First-principles data

Q: What does PBEsol give for KTlInF7 (Amm2) (remark: doubtful: the cell and its end members may not have kept one structure)?
A: The energy of mixing from KTl2F7 and KIn2F7 in the Cmmm structure is 4.756 meV/atom.

Task: estimate the r²SCAN+D3(BJ) result for a germanium-for-tantalum substitution (GeTa) in 1T-tantalum disulphide (1 in 9).
Answer: substitution energy 2.57 eV

Task: estimate the HSE06 result for Ba<sub>3</sub>Mg<sub>2</sub>(110) (P4/mmm) (9.1 Å film).
Answer: work function 2.45 eV

Q: What does MACE-MPA-0 (machine-learned potential) give for ordered Mg<sub>0.5</sub>Zn<sub>0.5</sub>La (P4/mmm)?
A: The shear modulus (Hill average) is 20.81 GPa, the Young's modulus (Hill average) is 53.03 GPa, the elastic constant C11 is 54.54 GPa, the elastic constant C12 is 31.71 GPa, the elastic constant C13 is 32.15 GPa and the elastic constant C33 is 51.81 GPa.

Task: estimate the PBEsol+DMFT result for PtPdF5 (C2/c).
Answer: largest lasting moment of a d shell in the paramagnet 1.655 μB and largest instantaneous moment of a d shell 1.761 μB

Task: estimate the r2SCAN result for Si substituting for Sb in Ba2NiSbO6 (Fm-3m) (1 in 4).
Answer: density of states within about 0.4 eV of the Fermi level 0.286 states/eV per atom

Task: estimate the r2SCAN result for SrSn<sub>5</sub>Te<sub>6</sub>(010) (C2/m) (13.5 Å film).
Answer: mean distance to the nearest neighbour 3.009 Å, distance between the film's outermost nuclei 11.68 Å and shortest distance between two atoms 2.910 Å

Task: estimate the PBEsol result for ordered In<sub>0.5</sub>Al<sub>0.5</sub>As<sub>0.5</sub>Sb<sub>0.5</sub>(100) (Pmmn) (7.5 Å film).
Answer: work function 4.27 eV